First-principles data

According to HSE06, Nᵢ⁰ in Mo₂N₃ (space group Cm) (30-atom supercell, N-rich conditions) (remark: doubtful: it includes the strain energy of another functional's geometry) has a formation energy E_f of 3.68 eV.
According to PBEsol, a Zn substitutional on B (site 4 of 4) in B3Si (space group #12) (1 in 48) (remark: doubtful: the moment doesn't fit the electron count, so bands are partly filled on this k-mesh) has a net μ_spin per cell of 0.556 Bohr magnetons and a largest single-site spin moment (m_max) of 0.071 Bohr magnetons.
At the r2SCAN level, FePd₂S₂ (space group Ibam) (remark: doubtful: it includes the strain energy of another functional's geometry) shows an E_f of -0.27 eV atom⁻¹.
At the HISS+SOC level, the (11-20) surface plane of RbScTe₂ (space group P6₃/mmc) (8.5 Å thick layer) shows an electron affinity of 2.47 eV.
According to rVV10, Va_Pt⁰ (site 2 of 2) in TiPt₃Se₈ (space group P-3m1) (36 atoms per supercell) has an electronic DOS in a window of about ±0.4 eV centered on the Fermi energy of 0.424 states/eV per atom.
At the r2SCAN level, Pᵢ⁰ in B₄PAsSb₂ (space group Pmm2) (64 atoms per supercell) (remark: doubtful: the moment doesn't fit the electron count, so bands are partly filled on this k-mesh) shows a calculated largest gap near E_F of 0.796 eV and a calculated energy of the lowest unoccupied state relative to the highest occupied state of 0.000 eV.
According to r2SCAN, Fe substituting for Nb (site 2 of 2) in NbIr (space group Pmma) (1 in 12) has an electronic DOS in a window of about ±0.4 eV centered on the Fermi energy of 0.770 states/eV per atom, a spin polarization near the Fermi level of -3.19 % and a largest single-site spin moment (m_max) of 2.836 Bohr magnetons.
At the r2SCAN level, Ga_Al in a sheet of AlAsSiS (1 of 12 replaced) shows a calculated largest gap near E_F of 2.194 eV and a calculated energy of the lowest unoccupied state relative to the highest occupied state of 2.194 eV.